Computed values

With WC, we obtain for ordered Ga0.75Al0.25As0.25Sb0.75 (space group P3m1, no. 156) a density of states within about 0.2 eV of the Fermi level of 0.038 states/eV per atom.
Calculations on InCu2AgSe4 (space group I-42m, no. 121) (on the lattice of AgCd2InSe4) with vdW-DF3-opt2 yield a density of states within about 0.2 eV of the Fermi level of 0.889 states/eV per atom.
Calculations on CuTlTe2 (space group I-42d) (-1% biaxial strain in the (001) plane) with PBEsol yield a density of states within about 0.2 eV of the Fermi level of 0.119 states/eV per atom, an energy relative to the unstrained cell of 0.955 meV/atom and a mean in-plane stress, positive in tension of -0.519 GPa.
Calculations on Mo2NiRh (space group Cmmm) with LDA yield a density of states within about 0.2 eV of the Fermi level of 0.852 states/eV per atom and a mean Fermi velocity of 3.763 10⁵ m/s.
With r2SCAN, we obtain for Au2ScCdSi2 (space group P-6m2, no. 187) a density of states within about 0.2 eV of the Fermi level of 0.303 states/eV per atom.
With r2SCAN, we obtain for Sn2CdSe2Te (space group P3m1, no. 156) (-3% biaxial strain in the (0001) plane) a density of states within about 0.2 eV of the Fermi level of 0.053 states/eV per atom, an energy relative to the unstrained cell of 12.16 meV/atom and a mean in-plane stress, positive in tension of -2.379 GPa.
Calculations on PtCoW (space group Imm2, no. 44) (+1% uniaxial strain along [010]) with r2SCAN yield a density of states within about 0.2 eV of the Fermi level of 0.714 states/eV per atom, a mean Fermi velocity of 4.366 10⁵ m/s, an energy relative to the unstrained cell of 0.879 meV/atom and a uniaxial stress, positive in tension of 2.093 GPa.
Calculations on SnCdPb2Te4 (space group P4mm, no. 99) (-1.6% biaxial strain in the (110) plane) with LDA yield a density of states within about 0.2 eV of the Fermi level of 0.135 states/eV per atom.
With HSEsol, we obtain for Al5N2As3 (space group R3m) a density of states within about 0.2 eV of the Fermi level of 0.038 states/eV per atom.
Calculations on HgAg2GeSe4 (space group I-42m, no. 121) (on the lattice of K2HgGeSe4) with PBEsol yield a density of states within about 0.2 eV of the Fermi level of 0.296 states/eV per atom.
With r²SCAN+rVV10, we obtain for RhHfSi2 (space group Pmn21, no. 31) a density of states within about 0.2 eV of the Fermi level of 0.353 states/eV per atom.
Calculations on ScRhPtZn (space group F-43m) with LAK yield a density of states within about 0.2 eV of the Fermi level of 0.458 states/eV per atom and a mean Fermi velocity of 3.957 10⁵ m/s.